Computed values

| Crystal | System | Theory | Remark | Result |
|---|---|---|---|---|
| an O vacancy with added 2 F near the interface of SiO2 on the polar faces of 4H-SiC | 0.7 Å into the amorphous SiO2 from interface 2, the C face, (000-1), of 4H-SiC against SiO2 | DFT-r2SCAN | one site in one model; not checked against measurements | passivation energy (negative if exothermic) relative to molecular F$_2$, for E$_F$ at the 4H-SiC mid-gap -7.18 eV; passivation reaction energy (negative if exothermic) from 2 HF, releasing H2 (Fermi level at mid-gap of 4H-SiC) -1.55 eV |
| an N vacancy with added F near the interface of h-BN on monolayer MoS2 | 1.8 Å into the h-BN from interface 1 | HISS | one site in one model; includes a wider rearrangement of the stack; not checked against measurements | passivation reaction energy (negative if exothermic) exchanging atoms with F$_2$ molecules at a Fermi level at mid-gap of monolayer MoS$_2$ -4.28 eV; passivation reaction energy (negative if exothermic) from HF, releasing 1/2 H2 (Fermi level at mid-gap of monolayer MoS2) -1.24 eV |
| N-for-O substitution with extra F near the interface of a-SiO$_2$ capping a-InGaZnO$_4$ (model 2) | at a depth of 1.5 Å in amorphous InGaZnO$_4$ from interface 1 | DFT-HSE06 | one site in one model; includes a wider rearrangement of the stack; an unsure charge correction; its depth differs with its charge; not checked against measurements | energy of reaction for passivation, atoms referenced to F$_2$ molecules, Fermi energy at midgap of a-InGaZnO$_4$ (negative = exothermic) -1.95 eV; reaction energy of passivation by HF with release of 1/2 H$_2$, Fermi level at midgap of amorphous InGaZnO$_4$ (negative = exothermic) 0.95 eV |